Simulation summary

Within r2SCAN+rVV10, Nb on Mo's site beside P on S's site in free-standing monolayer 2H-MoS2 (remark: not checked against measurements) is found to have a binding energy (positive if they attract) (between neutral defects) of -0.03 eV.
Within rev-vdW-DF2, W_Mo–H_ad defect pair in a free-standing trigonal-prismatic (2H) MoTe2 monolayer (remark: the same atoms are lower as another defect; not checked against measurements) is found to have a binding energy (positive if they attract) (between neutral defects) of -0.01 eV.